Simulation summary

When CdHgZn2Te3Se (space group Pm) is calculated with r2SCAN meta-GGA, the electron effective mass is 0.08 mₑ. We ran DFT (PBEsol) on FeHfLiO6Ti (space group R3) (remark: doubtful) and found that its electron effective mass is 2.94 mₑ. When Cd2SeTe (space group I-42d) is calculated with r2SCAN meta-GGA, the electron effective mass is 0.09 mₑ. When Ga4Ta3NbO16 (space group C2) is calculated with SG4, the electron effective mass is 1.03 mₑ. We ran HSE06 hybrid DFT on CaGeO4Pb (space group Fdd2) (remark: doubtful) and found that its electron effective mass is 1.34 mₑ. When Ge5O16Pb7 (space group Pm) is calculated with r2SCAN meta-GGA, the electron effective mass is 0.40 mₑ. When KRbSbScTe4 (space group P2/m) is calculated with DFT-LDA (remark: doubtful), the electron effective mass is 0.19 mₑ. We ran PBEsol+D3 on AlGaSi2O6 (space group P31m) and found that its electron effective mass is 1.14 mₑ. We ran r2SCAN meta-GGA on HgSb2S2Cl2 (space group C2/m) and found that its electron effective mass is 0.26 mₑ. When a 2D form of Pt2Se5TeZr (space group Cm) (3-layer stack) is calculated with rVV10 (remark: doubtful), the electron effective mass is 0.61 mₑ. We ran DFT (PBEsol) on Cd4SSe2Te (space group Cm) (remark: doubtful: the gap is so narrow that the bands may be inverted) and found that its electron effective mass is 0.05 mₑ. We ran MS2 on Cu2HfS3 (space group P2_1/m) (remark: doubtful) and found that its electron effective mass is 1.00 mₑ. We ran HSE06+D3 on a 2D form of C6FeN6Sn2 (space group P-3) (1-layer-thick film) (remark: doubtful) and found that its electron effective mass is 2.79 mₑ. When As2In2ORb2 (space group C2/m) is calculated with r2SCAN+D3(BJ), the electron effective mass is 0.17 mₑ. We ran SCAN on Al5PSbAs3 (space group Cm) and found that its electron effective mass is 0.33 mₑ. We ran HSE06 hybrid DFT on InN3ScY (space group P4/nmm) and found that its electron effective mass is 0.39 mₑ. When Cu2GeIn2Se8Si (space group C2) is calculated with r2SCAN meta-GGA, the electron effective mass is 0.18 mₑ. When AuLaO3 (space group P2_1/m) is calculated with r2SCAN+rVV10 (remark: doubtful), the electron effective mass is 1.89 mₑ. We ran r2SCAN meta-GGA on AgCd2Cu3Ge2S4Se4 (space group C2) and found that its electron effective mass is 0.09 mₑ. We ran DFT-LDA on Ba3S8Sr5 (space group Amm2) and found that its electron effective mass is 0.54 mₑ. We ran DFT (PBEsol) on RbCuZnS2 (space group Cmme) and found that its electron effective mass is 0.38 mₑ. We ran AM05 on As2Bi3Ca3PS2Se (space group P1) and found that its electron effective mass is 1.44 mₑ. When Cd2V2O7 (space group C2/m) is calculated with r2SCAN+D3(BJ), the electron effective mass is 1.53 mₑ. When PoRa (space group Fm-3m) is calculated with r2SCAN meta-GGA (remark: doubtful), the electron effective mass is 0.15 mₑ. When CsPdC2N2Br (space group I4/mmm) is calculated with optPBE-vdW (remark: doubtful), the electron effective mass is 0.97 mₑ. When Au2ZnAt4 (space group I-42m) is calculated with TASK, the electron effective mass is 0.12 mₑ. We ran rev-vdW-DF2 on Hg4O8STe (space group P2) and found that its electron effective mass is 0.33 mₑ. We ran vdW-DF on BaBi4O12Sr (space group C2/m) and found that its electron effective mass is 0.40 mₑ. When CaO6V2 (space group C2/c) is calculated with DFT (PBEsol), the electron effective mass is 2.48 mₑ. We ran r2SCAN+rVV10 on F6PbPd (space group R-3m) and found that its electron effective mass is 0.69 mₑ. We ran HSE06+D3 on a 2D form of Al2S2Se (space group C2/m) (4-layer stack) (remark: doubtful) and found that its electron effective mass is 0.67 mₑ. We ran r2SCAN+D3(BJ)-ATM on Ca2Ge3O8 (space group C2/m) and found that its electron effective mass is 0.39 mₑ.